Calculated properties

* ZrAgKS3 in P2_1/m: r²SCAN formation energy from the elements -1.38 eV atom⁻¹
* In2Rh4NiSc in P4/mmm: r²SCAN formation energy from the elements -0.56 eV atom⁻¹
* AlPtFe2 in P4/mmm: r²SCAN formation energy from the elements -0.47 eV atom⁻¹
* Zr3Co2Rh in Cmmm: r²SCAN formation energy from the elements -0.49 eV atom⁻¹